NaH6TeO6F (space group R3) / GGA-PBEsol / electron effective mass 0.73 electron masses
NaBiO₃ (space group R3c), fixed NaNbO₃ cell / GGA-PBEsol / bulk modulus 158 GPa
WHfO₄ (space group Cmmm), P = 8 GPa / GGA-PBE / volume 11.6 Å³ per atom
VTaC₂ (space group P4/mmm) / AM05 / elastic constant C13 114.9 GPa / elastic constant C33 762.9 GPa / elastic constant C44 186.0 GPa